First-principles data

Within r2SCAN, Co$_{2}$AlSi (Fm-3m, no. 225) (magnetic ordering: ferromagnetic) is found to have a compression modulus of 221 GPa. Within r2SCAN, Li$_{5}$PSe (P4/mmm, no. 123) is found to have a compression modulus of 39 GPa. Within r2SCAN, Sc4AgNi2Cd (R-3m) (on the lattice of Sc4AgNi2Zn) is found to have a compression modulus of 118 GPa. MgBeZn4Se6 (P3m1) was studied in SevenNet-0 (machine-learned potential), where its compression modulus equals 59 GPa.